crystal; symmetry; system; theory; remark; result; expt.
Ba₃Pt₇Ga₂; #12; point defect Al_Pt (6-fold site), 1 of 21 replaced; BEEF-vdW; -; density of states within about 0.4 eV of the Fermi energy 0.373 states/eV per atom; -
V4PS8; F-43m; -; PBEsol; -; lattice parameter a 9.439 angstrom; -
Ca₃Mg₂Al; #65; neutral point defect Va_Ca (next to 3 Al, 6 Ca and 5 Mg), 36 atoms per supercell; r2SCAN+D3(BJ)-ATM; -; density of states within about 0.4 eV of the Fermi energy 0.668 states/eV per atom; -
BaCaZnP2; Cmc21; -; r2SCAN+rVV10; -; m_e* 0.33 m_e; -
Y5Ni2Te; Fmmm; Br substituting for Te, 1 in 4; PBEsol+DMFT; -; "largest paramagnetic-state d-shell local moment at long times 0.031 μ_B; maximum instantaneous local moment of a d shell 1.033 μ_B"; -
Mg2RuGa; P63/mmc; Mn substituting for Ru, 1 in 8; HSE06; -; "density of states within about 0.4 eV of the Fermi energy 0.453 states/eV per atom; spin polarization near the Fermi level -1.02 %; net spin magnetisation per cell 3.603 μ_B; max. atomic spin moment m_s 4.350 μ_B"; -
alpha-chromium(311) surface; -; 5.5 Å thick film; HSE06; -; workfunction 4.16 eV; Cr (Im-3m): work function 4.51 eV
magnesium metagermanate ilmenite(101̄1) surface; -; 8.2 Å thick film; HSE06; -; electron affinity 2.83 eV; -
D022 niobium trialuminide; -; point defect Sn_Nb, 1 of 9 replaced; PBEsol; -; "lattice parameter a 3.868 angstrom; lattice parameter c 8.573 angstrom; average distance from the dopant site to its 12 nearest neighbors 2.915 angstrom; relative variation of the volume per atom 2.380 %"; -
Y₈FeGa₂(110) surface; #12; 9.5 Å thick film; r²SCAN; -; workfunction 3.13 eV; -
K3TiTa2O9; P-3m1; neutral Ti-on-Ta antisite, 30-atom cell, from the pure elements; SOGGA11; doubtful: it includes the strain energy of another functional's geometry; E_f 2.61 eV; -
ordered MgSe₀.₇₅S₀.₂₅; #221; -; PBEsol; -; static relative permittivity 19.0; -
Co₃PtPd₂; #12; -; r²SCAN; -; mean atomic volume 13.2 Å³ per atom; -
zinc tantalate (ZnTa₂O₆); #136; point defect Ru_Ta, 1 of 8 replaced; r²SCAN; doubtful; max. atomic spin moment m_s 1.746 μ_B; -
Hf2TiVN4; R-3m; O substituting for N (next to 3 Hf and 3 V), 25% O; r²SCAN; doubtful: the run may have ended in a false, metastable or unconverged electronic or spin state; "density of states within about 0.4 eV of the Fermi energy 0.504 states/eV per atom; net spin magnetisation per cell 0.001 μ_B; max. atomic spin moment m_s 0.000 μ_B"; -
MgSc₂B₆(101̄0) surface; #191; 4.7 Å thick film; vdW-DF-cx; -; workfunction 4.23 eV; -
Ti2Ta; P6/mmm; (10-11) surface, 11.3 Å film; MGGAC; doubtful: the cells may differ in a second way, such as a distortion that only some of them made, so their differences needn't come from the stated change; density of states within about 0.2 eV of the Fermi energy 1.670 states/eV per atom; -
MgMnPd₆; #107; -; PBEsol; -; E_f -0.32 eV/atom; -
Ru₂PtCuAl₂; #65; neutral point defect Ru_Cu, pure-element reservoirs, 24-atom supercell; PET-OMAD-S (machine-learned potential); -; E_f 0.37 eV; -
InGa₃ScAlN₆; #146; -; PET-OMat-S (machine-learned potential); -; Debye temperature from elastic constants 543.3 K; -
indium sulfide (In₂S₃); -; point defect As_S (site 3 of 3) in a sheet, 1 of 12 replaced; r²SCAN; doubtful; electron affinity 5.26 eV; -
Mo₃VTe₈; #187; -; optPBE-vdW; -; max. atomic spin moment m_s 1.028 μ_B; -
ordered Zr₀.₂₅Ti₀.₇₅Fe; #123; neutral point defect Zr_Fe, 32 atoms per supercell; PBEsol; doubtful; density of states within about 0.4 eV of the Fermi energy 0.638 states/eV per atom; -
TiSnS₃Se; #6; atomically thin sheet, 2 monolayers; HSE06+D3; -; cleaving energy 0.25 J m⁻²; -
Sc4TiSb5; I4/mmm; (001) surface, 14.4 Å film; WC; -; theoretical band-gap energy 0.00 eV; -
Fe2Pd3Ni7; Cmmm; -; EAM (force field); -; "transverse sound velocity v_t of the polycrystalline aggregate 2.334 km s⁻¹; Debye temperature from elastic constants 339.2 K"; -
BiAlTe₃(010) surface; #11; 8.3 Å thick film; PBEsol; -; electron affinity 4.20 eV; -
Ba2CaCu2ZnO6; P4/mmm; (101) surface, 3.7 Å film; HSE12s; -; theoretical band-gap energy 0.00 eV; -
PbBi₂Te₂Se₂; #10; -; HSE06; -; theoretical band-gap energy 0.80 eV; -
CsTlBr₂; #166; point defect Cl_Br, 1 of 14 replaced; r2SCAN+rVV10; -; energy of substitution -0.21 eV; -
strontium pyroniobate (Sr₂Nb₂O₇); #36; -; SOGGA11; -; harmonic mean of the directional hole effective masses 2.092 m_e; -
Ti2W2C3; R3m; -; r2SCAN+D3(BJ)-ATM+SOC; -; density of states within about 0.4 eV of the Fermi energy 0.411 states/eV per atom; -